{"compound": "the Ir2Si-terminated MnP-type IrSi(101) / 7 atomic planes of Ta-terminated rock-salt TaN(111) / Ir2Si-terminated MnP-type IrSi(101) junction", "system": "listed from the bottom up, matched at 4:12:4 surface cells, strained by up to 3.1%, each crystal's close-packed rows turned from the last one's by 13° then 13°, the two leads aligned", "method": "r²SCAN", "remark": "an idealized interface; a layer is distorted or partly rebuilt; a lower structure may exist", "net Bader charge per area of the lower IrSi [e/nm²]": -7.0, "net Bader charge per area of the TaN [e/nm²]": 14.0, "net Bader charge per area of the upper IrSi [e/nm²]": -7.0}
{"compound": "Ir2Si-terminated MnP-type IrSi(101) / 4 atomic planes of hcp Ru(0001) / Ir2Si-terminated MnP-type IrSi(101) junction", "system": "listed from the bottom up, matched at 3:12:3 surface cells, strained by up to 2.8%, close-packed rows parallel, the two leads aligned", "method": "r²SCAN", "remark": "an idealized interface; a lower structure may exist", "net Bader charge per area of the lower IrSi [e/nm²]": 0.3, "net Bader charge per area of the Ru [e/nm²]": -0.6, "net Bader charge per area of the upper IrSi [e/nm²]": 0.3}